## cadmium mercury zinc telluride Cd2HgZn2Te5 in I-4m2, No. 119, in the unit cell of Mg2HgZn2Te5
HSE06 results
theoretical min. direct gap: 1.483 eV

## Al7NP6 in R3m, No. 160
HSE06 results
theoretical min. direct gap: 1.526 eV

## Bi2SSe2 in C2/m, No. 12, under 0.5 GPa pressure
CAM-B3LYP results
theoretical min. direct gap: 3.991 eV

## Li2CaGeSe4 in I-42m, No. 121, in the unit cell of Li2PbGeSe4
GW (G0W0@HSE06) results
theoretical min. direct gap: 2.814 eV